Computed values

compound & symmetry & case & functional & remark & result \\
\hline
SnPb$_{4}$Se$_{2}$Te$_{3}$ & Imm2 & +1.5% biaxial strain in the (010) plane & GFN1-xTB (tight binding) & - & strain-induced change in total energy 10.62 meV atom⁻¹; mean biaxial stress (tension positive) 3.733 GPa \\
Fe$_{4}$MnV & F$\bar{4}$3m & on the lattice of VMoFe4 & GGA-PBEsol & doubtful & net magnetic moment μ 1.52 μB per atom \\
Na2LaInSe4 & P2/m & - & PET-MAD-S 1.6 (machine-learned potential) & - & bulk modulus 39 GPa \\
Al$_{4}$Nb$_{2}$Gd & I4/mmm & - & PBEsol+U & - & calculated band gap E$_{g}$ 0.00 eV \\
CuNb2O6 & P42/mnm & - & TASK & - & largest local spin magnetic moment μ$_{spin}$ 0.683 μ_B \\
PtCoRh$_{6}$ & Cmmm & - & GGA-PBEsol & - & lowest ω$_{opt}$(Γ) (< 0 if imaginary) 122.4 cm⁻¹ \\
Ta4MoTe10 & R3m & - & r²SCAN & - & calculated band gap E$_{g}$ 0.00 eV \\
BaSb$_{2}$O$_{6}$ & C2/c & - & r²SCAN0 & - & calculated minimum direct band gap 5.231 eV \\
Mn$_{5}$Te$_{4}$ & I4/m & spins ferromagnetic & HSE & - & calculated band gap E$_{g}$ 0.00 eV \\
Zn$_{4}$SSe$_{3}$ & Pmm2 & - & GGA-PBEsol & - & polycrystalline shear wave velocity 2.431 km s⁻¹; Debye temperature from elastic constants 290.9 K \\
Sn$_{3}$PdRh$_{2}$La$_{2}$ & Amm2 & -1% biaxial strain in the (001) plane & SevenNet-l3i5 (machine-learned potential) & - & strain-induced change in total energy 0.801 meV atom⁻¹; mean biaxial stress (tension positive) -0.554 GPa \\
AgNCO & Pm & - & evGW0@r²SCAN & - & calculated minimum direct band gap 3.458 eV; median optical transition energy E$_{med}$ 7.273 eV \\